Simulation summary

Q: What does r2SCAN+rVV10 give for SrSe$_{2}$ [Pnma, no. 62]?
A: The mean electron mass is 0.45 m_e.

Q: What does r2SCAN+rVV10 give for In$_{2}$GaF$_{5}$ [I4mm, no. 107]?
A: The mean electron mass is 0.60 m_e.

Q: What does r²SCAN give for InTa3(PO4)6 [Pc]?
A: The mean electron mass is 5.80 m_e.

Task: estimate the r2SCAN+rVV10 result for LuBiCl$_{6}$ [C2, no. 5].
Answer: mean electron mass 4.50 m_e

Q: What does r2SCAN+rVV10 give for Cs2GeCl4 [I4/mmm]?
A: The mean electron mass is 0.33 m_e.

Task: estimate the r2SCAN+rVV10 result for CaAu$_{2}$F$_{12}$ [P-4m2, no. 115].
Answer: mean electron mass 1.90 m_e

Task: estimate the r2SCAN+rVV10 result for NbOF3 [Cmcm].
Answer: mean electron mass 0.66 m_e

Task: estimate the r2SCAN+U result for Mg$_{2}$Cr$_{3}$O$_{8}$ [P6$_{3}$mc, no. 186].
Answer: mean electron mass 4.80 m_e